{"formula": "HfZrO4", "sg": "Cmmm", "case": "ε = +3% along [001], all other strain components zero", "xc": "PBE", "E(ε) − E(0) [meV per atom]": 14.98, "uniaxial stress (+ tensile, − compressive) [GPa]": 12.43}
{"formula": "YInSc5N7", "sg": "Cm", "case": "(001) biaxial strain, ε∥ = +2%, ε⊥ = 0", "xc": "PET-OMAD-S (machine-learned potential)", "E(ε) − E(0) [meV per atom]": 12.95, "average in-plane stress (tensile positive) [GPa]": 8.404}
{"formula": "CuP2", "sg": "P21/c", "case": "+0.5% biaxial strain in the (010) plane", "xc": "PBE", "E(ε) − E(0) [meV per atom]": 0.235}
{"formula": "baddeleyite-type TiO2", "case": "biaxial ε∥ = -1.6%, (001) plane", "xc": "PBE", "E(ε) − E(0) [meV per atom]": 6.184, "average in-plane stress (tensile positive) [GPa]": -6.379}
{"formula": "Pd3Ni3GeSi2", "sg": "P-6", "case": "biaxial ε∥ = -3%, (0001) plane", "xc": "revTPSS", "remark": "doubtful", "E(ε) − E(0) [meV per atom]": 11.15}
{"formula": "TiSn3S5Se3", "sg": "P3m1", "case": "+2.4% uniaxial strain along [1-100]", "xc": "PBE+D3(BJ)", "remark": "doubtful: the cells may differ in a second way, such as a distortion that only some of them made, so their differences needn't come from the stated change", "E(ε) − E(0) [meV per atom]": 4.046}
{"formula": "PtNiSi2", "sg": "Pm", "case": "+4.5% shear, axes [100] and [010]", "xc": "PET-OMAD-S (machine-learned potential)", "E(ε) − E(0) [meV per atom]": 7.461, "shearing stress [GPa]": 3.933}
{"formula": "B20 NiSi", "case": "uniaxially strained by +3.6% along [111]", "xc": "MACE-MPA-0 (machine-learned potential)", "E(ε) − E(0) [meV per atom]": 7.478, "uniaxial stress (+ tensile, − compressive) [GPa]": 5.750}
{"formula": "InGa2N3", "sg": "Cm", "case": "biaxial ε∥ = +1.5%, (001) plane", "xc": "PET-OMat-S (machine-learned potential)", "E(ε) − E(0) [meV per atom]": 5.582, "average in-plane stress (tensile positive) [GPa]": 4.429}
{"formula": "Sn2Ge3Se5", "sg": "C2/m", "case": "biaxial ε∥ = -1%, (001) plane", "xc": "PBEsol", "E(ε) − E(0) [meV per atom]": 1.939, "average in-plane stress (tensile positive) [GPa]": -1.262}
{"formula": "Zr2SnPtSe8", "case": "two-dimensional (2D) nanosheet, uniaxial Δa/a0 = +1.6%, with a the shortest lattice vector", "xc": "PET-OMat-S (machine-learned potential)", "E(ε) − E(0) [meV per atom]": 1.347, "uniaxial stress as force per unit width (positive for tension) [N/m]": 0.661}
{"formula": "Sn2Si4C3Ge3", "sg": "Cm", "case": "biaxial ε∥ = +1.2%, (010) plane", "xc": "PET-OMat-S (machine-learned potential)", "E(ε) − E(0) [meV per atom]": 2.678, "average in-plane stress (tensile positive) [GPa]": 1.938}
{"formula": "InBiPBr", "case": "two-dimensional (2D) nanosheet, in-plane εxx = εyy = +1%", "xc": "PBEsol", "E(ε) − E(0) [meV per atom]": 1.024, "mean in-plane 2D stress (positive = tensile) [N/m]": 0.593}
{"formula": "tetragonal perovskite SrSnO3", "case": "uniaxially strained by +0.75% along [001]", "xc": "PET-OMat-S (machine-learned potential)", "E(ε) − E(0) [meV per atom]": 0.508, "uniaxial stress (+ tensile, − compressive) [GPa]": 1.570}
{"formula": "Si2GeO6", "sg": "C222", "case": "biaxial ε∥ = -2.4%, (001) plane", "xc": "rigid-ion Morse (force field)", "E(ε) − E(0) [meV per atom]": 7.169, "average in-plane stress (tensile positive) [GPa]": -3.230}
{"formula": "Fe5Co2Pd2Ni", "sg": "Amm2", "case": "+1% uniaxial strain along [100]", "xc": "EAM (force field)", "remark": "doubtful: it relaxed to a cell whose proportions differ from the given one's by over 8%", "E(ε) − E(0) [meV per atom]": 0.229, "uniaxial stress (+ tensile, − compressive) [GPa]": 0.596}
{"formula": "BaSrZr2O6", "sg": "Amm2", "case": "biaxial ε∥ = -3%, (100) plane", "xc": "rigid-ion Morse (force field)", "remark": "doubtful", "E(ε) − E(0) [meV per atom]": 40.46, "average in-plane stress (tensile positive) [GPa]": -16.07}
{"formula": "CaHfCo5Ni5", "sg": "Cmm2", "case": "-1.2% uniaxial strain along [010]", "xc": "PET-OMat-S (machine-learned potential)", "E(ε) − E(0) [meV per atom]": 0.984, "uniaxial stress (+ tensile, − compressive) [GPa]": -2.044}
{"formula": "NaLaTi2O6", "sg": "I-42m", "case": "biaxial ε∥ = +2.4%, (100) plane", "xc": "SevenNet-l3i5+D3(BJ) (machine-learned potential)", "E(ε) − E(0) [meV per atom]": 13.19, "average in-plane stress (tensile positive) [GPa]": 7.329}
{"formula": "Ga4TeSe3", "sg": "P3m1", "case": "+1% uniaxial strain along [0001]", "xc": "SevenNet-0+D3(BJ) (machine-learned potential)", "E(ε) − E(0) [meV per atom]": 0.282, "uniaxial stress (+ tensile, − compressive) [GPa]": 0.343}
{"formula": "Ga2Al2GeO8", "sg": "Cm", "case": "+1.6% biaxial strain in the (001) plane, other dimensions held", "xc": "SevenNet-l3i5 (machine-learned potential)", "E(ε) − E(0) [meV per atom]": 6.655, "average in-plane stress (tensile positive) [GPa]": 6.014}
{"formula": "cubic LaAlO3", "sg": "Pm-3m", "case": "+0.75% biaxial strain in the (001) plane", "xc": "MACE-MPA-0+D3(BJ) (machine-learned potential)", "E(ε) − E(0) [meV per atom]": 1.428, "average in-plane stress (tensile positive) [GPa]": 2.765}
{"formula": "Cd2ZnSeTe2", "sg": "Imm2", "case": "biaxial ε∥ = +2%, (100) plane", "xc": "SevenNet-0 (machine-learned potential)", "E(ε) − E(0) [meV per atom]": 4.637, "average in-plane stress (tensile positive) [GPa]": 1.165}
{"formula": "Ta7WC6Si2", "sg": "Cm", "case": "ε = +1.6% along [001], all other strain components zero", "xc": "MACE-MPA-0 (machine-learned potential)", "E(ε) − E(0) [meV per atom]": 3.402, "uniaxial stress (+ tensile, − compressive) [GPa]": 5.258}
{"formula": "Zr7P4O8", "sg": "P-1", "case": "uniaxially strained by +1% along [010]", "xc": "PBEsol", "E(ε) − E(0) [meV per atom]": 0.430, "uniaxial stress (+ tensile, − compressive) [GPa]": 0.995}
{"formula": "TaAs", "sg": "I41md", "case": "+1.5% biaxial strain in the (110) plane", "xc": "PET-OMat-S (machine-learned potential)", "E(ε) − E(0) [meV per atom]": 8.998, "average in-plane stress (tensile positive) [GPa]": 5.374}
{"formula": "GaAl3O6", "sg": "Pm", "case": "biaxial ε∥ = +0.8%, (001) plane", "xc": "PET-OMAD-S (machine-learned potential)", "E(ε) − E(0) [meV per atom]": 1.950, "average in-plane stress (tensile positive) [GPa]": 4.089}
{"formula": "Mg2CdZnO4", "sg": "Pm", "case": "+3.38% shear, axes [001] and [010]", "xc": "r2SCAN", "E(ε) − E(0) [meV per atom]": 1.451, "shearing stress [GPa]": 1.083}
{"formula": "Fe2Co3Pt", "sg": "Cmmm", "case": "(001) biaxial strain, ε∥ = -3%, ε⊥ = 0", "xc": "PET-OMat-S (machine-learned potential)", "E(ε) − E(0) [meV per atom]": 26.80, "average in-plane stress (tensile positive) [GPa]": -11.23}
{"formula": "monoclinic BaBiO3", "sg": "C2/m", "case": "-0.5% uniaxial strain along [010]", "xc": "PET-OMAD-S (machine-learned potential)", "E(ε) − E(0) [meV per atom]": 0.165, "uniaxial stress (+ tensile, − compressive) [GPa]": -0.640}
{"formula": "hexagonal-diamond Ge", "case": "(0001) biaxial strain, ε∥ = +1.5%, ε⊥ = 0", "xc": "r2SCAN", "E(ε) − E(0) [meV per atom]": 5.846, "average in-plane stress (tensile positive) [GPa]": 2.638}
{"formula": "CdCl2", "sg": "R-3m", "case": "+1.5% shear, axes [0001] and [1-100]", "xc": "PBE+D3(BJ)", "E(ε) − E(0) [meV per atom]": 0.104, "shearing stress [GPa]": 0.084}